Computed values

ωB97M-V/SMD//B3LYP-D4 gives the aqueous cleavage of the Si-O bond of SiH-O at a corner of the cage Si4O6, whose other corners bear H (a cluster model of hydrogen silsesquioxane) by F⁻ (extra explicit waters: 3, etchant: 1 M, mechanism: associative) (remark: this method missed its lab check; rough, as its top isn't a saddle) an overall free-energy barrier ΔG‡ (25 °C, largest climb from the reactants or any earlier minimum) of 43.7 kJ/mol and a log10 of the pseudo-first-order Eyring rate constant per bond in s⁻¹ at 25 °C and 1 mol/L etchant of 5.1.